DFT results

[LAK] LaYAg2O2 (lanthanum yttrium silver oxide) (space group Imma): D(E) averaged from about 0.4 eV below to about 0.4 eV above E_F = 0.204 states/eV per atom
[MS0] U-Co-Sn compound U2Co2Sn (space group P4/mbm) (remark: doubtful): heat of formation = -0.06 eV per atom
[DFT-r2SCAN] V-Sn compound V5Sn (space group Cmmm), (1 0 0) facet, film 8.7 angstroms in thickness: average distance from each atom to its closest neighbor = 2.562 angstrom, vertical distance between the film's topmost and bottommost nuclei = 7.034 angstrom, min. internuclear distance = 2.504 angstrom
[DFT-r2SCAN] Zr4CuAs (zirconium copper arsenide) (space group P4/mcc), (1 0 1) facet, film 4.1 angstroms in thickness: D(E) averaged from about 0.2 eV below to about 0.2 eV above E_F = 1.046 states/eV per atom